SiCl4 adsorbed on Ni-terminated δ-Ni2Si(100) (axes b < a < c) precovered with 13.4 Si per nm², 1.05 nm² cell by rev-vdW-DF2 (remark: this method missed its lab check on clean surfaces; it binds differently on the clean surface) -> adsorption energy penalty vs. the clean surface (positive = weaker binding) 0.51 eV
SiHI$_{2}$/RhSi(011) (MnP-type, b < a < c setting, Si-terminated) with 8.2 I/nm² preadsorbed, A = 1.58 nm² by RPBE//rev-vdW-DF2 (remark: the same calculation in rev-vdW-DF2 missed its lab check on clean surfaces; the layer rearranges into a higher form than its reference, and a lower one may exist; an adsorbed state may be short-lived) -> adsorption energy penalty vs. the clean surface (positive = weaker binding) 3.61 eV
SiH$_{2}$I adsorbed on the Co/Si-terminated (100) surface of CoSi precovered with 1.3 iPr-amd per nm², 1.56 nm² cell, iPr-amd: N,N'-diisopropylacetamidinate by RPBE//rev-vdW-DF2 (remark: the same calculation in rev-vdW-DF2 missed its lab check on clean surfaces; the clean surface's cell may differ in width) -> adsorption energy penalty vs. the clean surface (positive = weaker binding) 0.30 eV
adsorbed CH$_{3}$O on Ru(10$\bar{1}$5) bearing 1.2 preadsorbed 2,3-dimethylbutadiene (dmbd) molecules per nm², 1.69 nm² cell, dmbd: 2,3-dimethylbutadiene by optB88-vdW//rev-vdW-DF2 (remark: the same calculation in rev-vdW-DF2 missed its lab check on clean surfaces; the clean surface's cell may differ in width) -> adsorption energy penalty vs. the clean surface (positive = weaker binding) -0.05 eV
MoCp2Cl2 adsorbed on Mo(110) precovered with 24.0 B per nm², A = 1.75 nm² by rev-vdW-DF2 (remark: this method missed its lab check on clean surfaces; an adsorbed state may be short-lived; it may split as it lands; the search may have missed a lower arrangement of the layer; the clean surface was searched harder than the layer; it binds differently on the clean surface) -> adsorption energy penalty vs. the clean surface (positive = weaker binding) 1.26 eV
NH3 adsorbed on Ir(111) precovered with 2.5 Me-amd per nm², 1.61 nm² cell, Me-amd: N,N'-dimethylacetamidinate by rev-vdW-DF2 (remark: this method missed its lab check on clean surfaces; the clean surface's cell may differ in width) -> adsorption energy penalty vs. the clean surface (positive = weaker binding) 0.49 eV
CH3 adsorbed on Al-terminated θ-CuAl2(001) precovered with 3.8 (Cp) per nm², A = 1.83 nm² by optB88-vdW//rev-vdW-DF2 (remark: the same calculation in rev-vdW-DF2 missed its lab check on clean surfaces; the surface itself rearranges; the search may have missed a lower arrangement of the layer; the clean surface's cell may differ in width) -> adsorption energy penalty vs. the clean surface (positive = weaker binding) 0.58 eV
SiH$_{3}$CH$_{3}$ adsorbed on Si-terminated Mo$_{3}$Si(110) precovered with 11.1 C per nm², A = 1.35 nm² by optB88-vdW//rev-vdW-DF2 (remark: the same calculation in rev-vdW-DF2 missed its lab check on clean surfaces; the surface itself rearranges; the layer rearranges into a lower form than its reference; an adsorbed state may be short-lived; it may split as it lands; the layer has a lower arrangement that the search missed; may include a further rebuilding of the surface; it binds differently on the clean surface) -> adsorption energy penalty vs. the clean surface (positive = weaker binding) 0.83 eV
CoCl$_{2}$ on the Al/Co-terminated (110) surface of CoAl at an initial Cl coverage of 6.6 atoms nm⁻², A = 0.91 nm² by RPBE//rev-vdW-DF2 (remark: the same calculation in rev-vdW-DF2 missed its lab check on clean surfaces; it may split as it lands) -> adsorption energy penalty vs. the clean surface (positive = weaker binding) 1.13 eV
CH$_{2}$OH on Me-amd-precovered Rh(111) (2.5 Me-amd/nm²), 1.57 nm² cell, Me-amd: N,N'-dimethylacetamidinate by optB88-vdW//rev-vdW-DF2 (remark: the same calculation in rev-vdW-DF2 missed its lab check on clean surfaces; the clean surface's cell may differ in width) -> adsorption energy penalty vs. the clean surface (positive = weaker binding) -0.03 eV
Si2H6 adsorbed on Si-terminated C54-TiSi2(111) precovered with 5.9 I per nm², 1.36 nm² cell by optB88-vdW//rev-vdW-DF2 (remark: the same calculation in rev-vdW-DF2 missed its lab check on clean surfaces; an adsorbed state may be short-lived; the layer has a lower arrangement that the search missed; it binds differently on the clean surface) -> adsorption energy penalty vs. the clean surface (positive = weaker binding) 0.01 eV
TaCl$_{5}$ adsorbed on Al-terminated Al$_{3}$Ta(110) precovered with 17.2 H per nm², A = 1.4 nm² by r2SCAN+rVV10//rev-vdW-DF2 (remark: the same calculation in rev-vdW-DF2 missed its lab check on clean surfaces; the surface itself rearranges; it may split as it lands; the search may have missed a lower arrangement of the layer; may include a further rebuilding of the surface; it binds differently on the clean surface) -> adsorption energy penalty vs. the clean surface (positive = weaker binding) 0.76 eV
AlI$_{3}$ on the Al/Ir-terminated (110) surface of IrAl at an initial I coverage of 4.9 atoms nm⁻², A = 1.02 nm² by rev-vdW-DF2 (remark: this method missed its lab check on clean surfaces; it may split as it lands) -> adsorption energy penalty vs. the clean surface (positive = weaker binding) 2.31 eV
AlH3(N(CH3)3) adsorbed on Al/Sc-terminated Al3Sc(111) precovered with 5.2 I per nm², 1.16 nm² cell by optB88-vdW//rev-vdW-DF2 (remark: the same calculation in rev-vdW-DF2 missed its lab check on clean surfaces; the layer rearranges into a higher form than its reference, and a lower one may exist; an adsorbed state may be short-lived; it may split as it lands) -> adsorption energy penalty vs. the clean surface (positive = weaker binding) 0.30 eV
Ni(dmap)2 adsorbed on Ni/Si-terminated NiSi(111) precovered with 2.6 Si per nm², 1.54 nm² cell, dmap: 1-dimethylamino-2-propoxide by RPBE//rev-vdW-DF2 (remark: the same calculation in rev-vdW-DF2 missed its lab check on clean surfaces; an adsorbed state may be short-lived; the clean surface was searched harder than the layer; it binds differently on the clean surface) -> adsorption energy penalty vs. the clean surface (positive = weaker binding) 2.42 eV
Ni(iPr-dad)2 adsorbed on Al/Ni-terminated NiAl(110) precovered with 21.9 Ni per nm², 1.64 nm² cell, iPr-dad: 1,4-diisopropyl-1,4-diazabutadiene by optB88-vdW//rev-vdW-DF2 (remark: the same calculation in rev-vdW-DF2 missed its lab check on clean surfaces; it binds differently on the clean surface) -> adsorption energy penalty vs. the clean surface (positive = weaker binding) -1.53 eV
Si$_{3}$H$_{8}$ on Si-terminated CoSi$_{2}$(111) with 3.4 acac nm⁻² preadsorbed, 1.49 nm² cell, acac: acetylacetonate by rev-vdW-DF2 (remark: this method missed its lab check on clean surfaces; the layer has a lower arrangement that the search missed; the clean surface's cell may differ in width) -> adsorption energy penalty vs. the clean surface (positive = weaker binding) 0.17 eV
SiH2Cl2 adsorbed on Si-terminated IrSi(011) (axes b < a < c) precovered with 4.4 PF3 per nm², A = 1.57 nm² by rev-vdW-DF2 (remark: this method missed its lab check on clean surfaces; an adsorbed state may be short-lived) -> adsorption energy penalty vs. the clean surface (positive = weaker binding) 0.13 eV
Ta(CH$_{3}$)$_{3}$Cl$_{2}$ adsorbed on the Si-terminated (10$\bar{1}$2) face of TaSi$_{2}$ after preadsorption of 6.5 CH$_{3}$ species per nm², A = 1.53 nm² by r2SCAN+rVV10//rev-vdW-DF2 (remark: the same calculation in rev-vdW-DF2 missed its lab check on clean surfaces; the surface itself rearranges; it binds differently on the clean surface) -> adsorption energy penalty vs. the clean surface (positive = weaker binding) 0.68 eV
Ru(dmbd)(CO)3 adsorbed on Al-terminated RuAl(100) precovered with 1.2 dmbd per nm², 1.61 nm² cell, dmbd: 2,3-dimethylbutadiene by rev-vdW-DF2 (remark: this method missed its lab check on clean surfaces; it binds differently on the clean surface) -> adsorption energy penalty vs. the clean surface (positive = weaker binding) -0.01 eV
SiH3SiHSiH3 adsorbed on Si-terminated NbSi2(10-12) precovered with 7.8 CH3O per nm², 1.53 nm² cell by rev-vdW-DF2 (remark: this method missed its lab check on clean surfaces; the surface itself rearranges; the layer rearranges into a higher form than its reference, and a lower one may exist; an adsorbed state may be short-lived) -> adsorption energy penalty vs. the clean surface (positive = weaker binding) 2.29 eV